Calculated properties

formula, space group, method, modulus of rigidity [GPa], elastic modulus [GPa]
Al2Te3, R-3m, r2SCAN+D4, 20, 49
LuInO3, "P6_3cm, #185", r2SCAN, 65, 173
Bi2Ga4O9, Pbam, PBEsol, 52, 131
Sc4In3Al, "Im-3m, #229", r2SCAN, 26, 70